DFT results

Formula; Symmetry; Method; Bulk modulus B [GPa]; lab value
cubic Sr₃NF₃; Pm3̄m; DFT (LDA); 73; -
rhombohedral Al₃Pd₄La; R3̄m; PET-OMat-S (machine-learned potential); 102; -
tetragonal HgCu₂SiSe₄; I4̄2m; DFT (LDA); 77; -
fcc Zr; -; DFT-PBEsol; 97; Zr (P63/mmc): bulk modulus = 91.1 GPa
tetragonal HgLiCsSe₂; I4̄m2; PET-MAD-S 1.6 (machine-learned potential); 22; -
tetragonal Al₃CuAs₂Se₂; P4̄m2; DFT-PBEsol; 73; -
rhombohedral RhGaF₆; R3̄; DFT-HSE06; 44; -
tetragonal Ag₂Au₂ZrScMg₂; P4̄m2; DFT-PBEsol; 105; -